DFT results

Al$_5$Sb$_3$Te$_3$ in Pmm2, orthorhombic by r2SCAN+rVV10 shifted to the HSE06 gap -> computed absorption onset energy minus bandgap 0.77 eV, photon energy hν at the 10 per micron onset of direct absorption 3.01 eV, absorption coefficient at 589 nm from direct transitions 0.47 per μm, theoretical maximum power conversion efficiency of a 0.5 μm thick solar cell from direct absorption 12.6 %
CaCuPuS$_3$ in Cmcm, orthorhombic by r2SCAN shifted to the HSE06 gap -> computed absorption onset energy minus bandgap 0.24 eV, photon energy hν at the 10 per micron onset of direct absorption 1.96 eV, absorption coefficient at 589 nm from direct transitions 11 per μm, theoretical maximum power conversion efficiency of a 0.5 μm thick solar cell from direct absorption 23.3 %
Rb$_2$Ce$_2$PaSe$_6$ in C2/m, monoclinic by r2SCAN+rVV10 shifted to the HSE06 gap -> computed absorption onset energy minus bandgap 0.04 eV, photon energy hν at the 10 per micron onset of direct absorption 4.31 eV, absorption coefficient at 589 nm from direct transitions 0.00 per μm, theoretical maximum power conversion efficiency of a 0.5 μm thick solar cell from direct absorption 13.7 %
BaNpTcO$_6$ in P312, trigonal by r2SCAN shifted to the HSE06 gap -> computed absorption onset energy minus bandgap 0.03 eV, photon energy hν at the 10 per micron onset of direct absorption 2.56 eV, absorption coefficient at 589 nm from direct transitions 0.00 per μm, theoretical maximum power conversion efficiency of a 0.5 μm thick solar cell from direct absorption 13.7 %
SrPu$_2$H$_8$ in C2/m, monoclinic by r2SCAN shifted to the HSE06 gap -> computed absorption onset energy minus bandgap 0.26 eV, photon energy hν at the 10 per micron onset of direct absorption 2.80 eV, absorption coefficient at 589 nm from direct transitions 0.00 per μm, theoretical maximum power conversion efficiency of a 0.5 μm thick solar cell from direct absorption 6.6 %
Na2InNpCl8 in P-1 by r2SCAN+rVV10 shifted to the HSE06 gap -> computed absorption onset energy minus bandgap 0.31 eV, photon energy hν at the 10 per micron onset of direct absorption 4.74 eV, absorption coefficient at 589 nm from direct transitions 0.00 per μm, theoretical maximum power conversion efficiency of a 0.5 μm thick solar cell from direct absorption 8.0 %
Cu$_2$InGaS$_4$ in I$\bar{4}$, tetragonal by r2SCAN shifted to the HSE06 gap -> computed absorption onset energy minus bandgap 0.05 eV, photon energy hν at the 10 per micron onset of direct absorption 2.88 eV, absorption coefficient at 589 nm from direct transitions 4.9 per μm, theoretical maximum power conversion efficiency of a 0.5 μm thick solar cell from direct absorption 27.6 %
K2RaBr6 in P-1 by r2SCAN+rVV10 shifted to the HSE06 gap -> computed absorption onset energy minus bandgap 0.00 eV, photon energy hν at the 10 per micron onset of direct absorption 3.05 eV, absorption coefficient at 589 nm from direct transitions 0.00 per μm, theoretical maximum power conversion efficiency of a 0.5 μm thick solar cell from direct absorption 4.0 %
C$_{32}$H$_{36}$Cl$_2$N$_4$O$_4$Ru in P$\bar{1}$, triclinic by r2SCAN+rVV10 shifted to the HSE06 gap -> computed absorption onset energy minus bandgap 0.33 eV, photon energy hν at the 10 per micron onset of direct absorption 2.30 eV, absorption coefficient at 589 nm from direct transitions 0.25 per μm, theoretical maximum power conversion efficiency of a 0.5 μm thick solar cell from direct absorption 14.7 %
Cs2Pt in P63/mmc by r2SCAN shifted to the HSE06 gap with spin–orbit coupling -> computed absorption onset energy minus bandgap 0.00 eV, photon energy hν at the 10 per micron onset of direct absorption 2.21 eV, absorption coefficient at 589 nm from direct transitions 2.2 per μm, theoretical maximum power conversion efficiency of a 0.5 μm thick solar cell from direct absorption 20.6 %
Tl$_2$VCl$_5$F in I4mm, tetragonal by r2SCAN+U+rVV10 shifted to the HSE06 gap -> computed absorption onset energy minus bandgap 0.41 eV, photon energy hν at the 10 per micron onset of direct absorption 2.82 eV, absorption coefficient at 589 nm from direct transitions 0.00 per μm, theoretical maximum power conversion efficiency of a 0.5 μm thick solar cell from direct absorption 12.4 %
Ba$_4$PoSe$_3$ in Pmmm, orthorhombic by r2SCAN shifted to the HSE06 gap with spin–orbit coupling -> computed absorption onset energy minus bandgap 0.25 eV, photon energy hν at the 10 per micron onset of direct absorption 3.04 eV, absorption coefficient at 589 nm from direct transitions 1.2 per μm, theoretical maximum power conversion efficiency of a 0.5 μm thick solar cell from direct absorption 19.7 %
Rb$_2$PtNp$_3$O$_{12}$ in R$\bar{3}$m, rhombohedral by r2SCAN shifted to the HSE06 gap -> computed absorption onset energy minus bandgap 0.40 eV, photon energy hν at the 10 per micron onset of direct absorption 3.58 eV, absorption coefficient at 589 nm from direct transitions 0.00 per μm, theoretical maximum power conversion efficiency of a 0.5 μm thick solar cell from direct absorption 4.6 %
RbAuZrTe$_3$ in P2$_1$/m, monoclinic by r2SCAN shifted to the HSE06 gap with spin–orbit coupling -> computed absorption onset energy minus bandgap 0.34 eV, photon energy hν at the 10 per micron onset of direct absorption 1.91 eV, absorption coefficient at 589 nm from direct transitions 15 per μm, theoretical maximum power conversion efficiency of a 0.5 μm thick solar cell from direct absorption 7.6 %
Na$_4$U$_3$ZrN$_8$ in R$\bar{3}$m, rhombohedral by r2SCAN shifted to the HSE06 gap -> computed absorption onset energy minus bandgap 0.02 eV, photon energy hν at the 10 per micron onset of direct absorption 2.51 eV, absorption coefficient at 589 nm from direct transitions 0.00 per μm, theoretical maximum power conversion efficiency of a 0.5 μm thick solar cell from direct absorption 9.8 %
TiGeTe$_6$ in C2/m, monoclinic by r2SCAN+rVV10 shifted to the HSE06 gap -> computed absorption onset energy minus bandgap 0.25 eV, photon energy hν at the 10 per micron onset of direct absorption 1.02 eV, absorption coefficient at 589 nm from direct transitions 55 per μm, theoretical maximum power conversion efficiency of a 0.5 μm thick solar cell from direct absorption 14.7 %
Li3ScPu2Te6 in C2/m by r2SCAN+rVV10 shifted to the HSE06 gap -> computed absorption onset energy minus bandgap 0.48 eV, photon energy hν at the 10 per micron onset of direct absorption 2.56 eV, absorption coefficient at 589 nm from direct transitions 3.9 per μm, theoretical maximum power conversion efficiency of a 0.5 μm thick solar cell from direct absorption 18.4 %
RbK3Cd2Pb2 in Pm by r2SCAN shifted to the HSE06 gap -> computed absorption onset energy minus bandgap 0.28 eV, photon energy hν at the 10 per micron onset of direct absorption 1.37 eV, absorption coefficient at 589 nm from direct transitions 79 per μm, theoretical maximum power conversion efficiency of a 0.5 μm thick solar cell from direct absorption 3.2 %
Sc$_2$Se$_2$S in C2/m, monoclinic by r2SCAN shifted to the HSE06 gap -> computed absorption onset energy minus bandgap 0.62 eV, photon energy hν at the 10 per micron onset of direct absorption 2.66 eV, absorption coefficient at 589 nm from direct transitions 0.055 per μm, theoretical maximum power conversion efficiency of a 0.5 μm thick solar cell from direct absorption 12.0 %
AgPdInO$_4$ in Imma, orthorhombic by r2SCAN shifted to the HSE06 gap -> computed absorption onset energy minus bandgap 0.66 eV, photon energy hν at the 10 per micron onset of direct absorption 2.17 eV, absorption coefficient at 589 nm from direct transitions 7.2 per μm, theoretical maximum power conversion efficiency of a 0.5 μm thick solar cell from direct absorption 14.5 %
KCo$_5$S$_8$ in C2/m, monoclinic by r2SCAN shifted to the HSE06 gap -> computed absorption onset energy minus bandgap 0.32 eV, photon energy hν at the 10 per micron onset of direct absorption 1.64 eV, absorption coefficient at 589 nm from direct transitions 44 per μm, theoretical maximum power conversion efficiency of a 0.5 μm thick solar cell from direct absorption 22.7 %
RhPoCl in C2/m, monoclinic by r2SCAN+rVV10 shifted to the HSE06 gap -> computed absorption onset energy minus bandgap 0.19 eV, photon energy hν at the 10 per micron onset of direct absorption 2.04 eV, absorption coefficient at 589 nm from direct transitions 17 per μm, theoretical maximum power conversion efficiency of a 0.5 μm thick solar cell from direct absorption 25.2 %
RuOF2 in P21 by r2SCAN shifted to the HSE06 gap -> computed absorption onset energy minus bandgap 0.07 eV, photon energy hν at the 10 per micron onset of direct absorption 1.93 eV, absorption coefficient at 589 nm from direct transitions 12 per μm, theoretical maximum power conversion efficiency of a 0.5 μm thick solar cell from direct absorption 26.6 %
KBiTe$_2$ in R$\bar{3}$m, rhombohedral by r2SCAN+rVV10 shifted to the HSE06 gap -> computed absorption onset energy minus bandgap 0.25 eV, photon energy hν at the 10 per micron onset of direct absorption 2.13 eV, absorption coefficient at 589 nm from direct transitions 7.5 per μm, theoretical maximum power conversion efficiency of a 0.5 μm thick solar cell from direct absorption 20.6 %